DFT results

crystal & symmetry & case & theory & remark & result \\
\hline
Ag$_2$W$_5$ & #12 & (1 1 0) facet, 8.7-Å-thick slab & PET-MAD-S 1.6 (machine-learned potential) & - & surface energy 2.82 J/m^2 \\
CoFeTaTi & #216 & (1 1 0) facet, 8.4-Å-thick slab & r2SCAN+rVV10 & doubtful & magnetization M 0.26 μB/atom \\